Calculated properties

orthorhombic Ca2ScAlSe5 (Cmc2_1) by r²SCAN => Pugh ratio (K/G) 1.80, longitudinal wave velocity 4.32 km/s, transverse elastic wave velocity v_t 2.44 km/s, mean acoustic wave velocity 2.71 km/s, Debye temperature (Θ_D) 279 K, glass limit of κ_lat 0.61 W/mK
monoclinic ordered ZnTe0.5Se0.5 (Cm) by r2SCAN+rVV10 => Pugh ratio (K/G) 2.17, longitudinal wave velocity 4.14 km/s, transverse elastic wave velocity v_t 2.21 km/s, mean acoustic wave velocity 2.47 km/s, Debye temperature (Θ_D) 251 K, glass limit of κ_lat 0.56 W/mK
monoclinic Sr2GeP2 (P2_1/c) by r2SCAN+rVV10 => Pugh ratio (K/G) 1.52, longitudinal wave velocity 4.73 km/s, transverse elastic wave velocity v_t 2.80 km/s, mean acoustic wave velocity 3.10 km/s, Debye temperature (Θ_D) 313 K, glass limit of κ_lat 0.66 W/mK
orthorhombic TaCo3B2 (Imma) by r²SCAN (remark: metallic, and in good metals electrons carry most of the heat) => Pugh ratio (K/G) 1.67, longitudinal wave velocity 6.90 km/s, transverse elastic wave velocity v_t 3.98 km/s, mean acoustic wave velocity 4.42 km/s, Debye temperature (Θ_D) 619 K, glass limit of κ_lat 1.8 W/mK
hexagonal Y2Ge (P-62m) by r²SCAN (remark: metallic, and in good metals electrons carry most of the heat) => Pugh ratio (K/G) 1.57, longitudinal wave velocity 4.86 km/s, transverse elastic wave velocity v_t 2.86 km/s, mean acoustic wave velocity 3.17 km/s, Debye temperature (Θ_D) 319 K, glass limit of κ_lat 0.67 W/mK
tetragonal VCrPt6 (P4/mmm) by r²SCAN (remark: metallic, and in good metals electrons carry most of the heat) => Pugh ratio (K/G) 2.29, longitudinal wave velocity 4.68 km/s, transverse elastic wave velocity v_t 2.46 km/s, mean acoustic wave velocity 2.75 km/s, Debye temperature (Θ_D) 334 K, glass limit of κ_lat 0.89 W/mK
orthorhombic TiIrGa2 (Cmcm) by r²SCAN (remark: metallic, and in good metals electrons carry most of the heat) => Pugh ratio (K/G) 3.61, longitudinal wave velocity 4.64 km/s, transverse elastic wave velocity v_t 2.09 km/s, mean acoustic wave velocity 2.36 km/s, Debye temperature (Θ_D) 281 K, glass limit of κ_lat 0.79 W/mK
CaRu4P12 (Im-3) by r²SCAN (remark: metallic, and in good metals electrons carry most of the heat) => Pugh ratio (K/G) 1.74, longitudinal wave velocity 7.58 km/s, transverse elastic wave velocity v_t 4.33 km/s, mean acoustic wave velocity 4.81 km/s, Debye temperature (Θ_D) 575 K, glass limit of κ_lat 1.5 W/mK
monoclinic Ba20Ta8O39 (C2) by r²SCAN (remark: metallic, and in good metals electrons carry most of the heat) => Pugh ratio (K/G) 2.21, longitudinal wave velocity 4.67 km/s, transverse elastic wave velocity v_t 2.48 km/s, mean acoustic wave velocity 2.77 km/s, Debye temperature (Θ_D) 321 K, glass limit of κ_lat 0.81 W/mK
rhombohedral ordered Hf0.8Ti0.2N (R-3m) by r²SCAN (remark: metallic, and in good metals electrons carry most of the heat) => Pugh ratio (K/G) 1.62, longitudinal wave velocity 6.41 km/s, transverse elastic wave velocity v_t 3.72 km/s, mean acoustic wave velocity 4.13 km/s, Debye temperature (Θ_D) 550 K, glass limit of κ_lat 1.5 W/mK
Zr4Zn3 (P6/mmm) by r²SCAN (remark: metallic, and in good metals electrons carry most of the heat) => Pugh ratio (K/G) 1.98, longitudinal wave velocity 4.94 km/s, transverse elastic wave velocity v_t 2.72 km/s, mean acoustic wave velocity 3.03 km/s, Debye temperature (Θ_D) 339 K, glass limit of κ_lat 0.82 W/mK
cubic Er3Ga5O12 (Ia-3d) by r²SCAN => Pugh ratio (K/G) 1.97, longitudinal wave velocity 6.34 km/s, transverse elastic wave velocity v_t 3.49 km/s, mean acoustic wave velocity 3.89 km/s, Debye temperature (Θ_D) 515 K, glass limit of κ_lat 1.5 W/mK
rhombohedral Ni2Fe3Sn(PO4)6 (R3) by r2SCAN+U (remark: metallic, and in good metals electrons carry most of the heat) => Pugh ratio (K/G) 2.44, longitudinal wave velocity 7.37 km/s, transverse elastic wave velocity v_t 3.80 km/s, mean acoustic wave velocity 4.25 km/s, Debye temperature (Θ_D) 551 K, glass limit of κ_lat 1.6 W/mK
tetragonal SrCa2SiO (P4/mmm) by r²SCAN => Pugh ratio (K/G) 1.22, longitudinal wave velocity 6.35 km/s, transverse elastic wave velocity v_t 3.97 km/s, mean acoustic wave velocity 4.38 km/s, Debye temperature (Θ_D) 462 K, glass limit of κ_lat 1.0 W/mK
Hf2AuGa2 (P4/mbm) by r²SCAN (remark: metallic, and in good metals electrons carry most of the heat) => Pugh ratio (K/G) 1.58, longitudinal wave velocity 4.53 km/s, transverse elastic wave velocity v_t 2.65 km/s, mean acoustic wave velocity 2.94 km/s, Debye temperature (Θ_D) 335 K, glass limit of κ_lat 0.80 W/mK
tetragonal La10Ge4N3 (I4/mmm) by r²SCAN (remark: metallic, and in good metals electrons carry most of the heat) => Pugh ratio (K/G) 1.95, longitudinal wave velocity 4.26 km/s, transverse elastic wave velocity v_t 2.35 km/s, mean acoustic wave velocity 2.62 km/s, Debye temperature (Θ_D) 263 K, glass limit of κ_lat 0.56 W/mK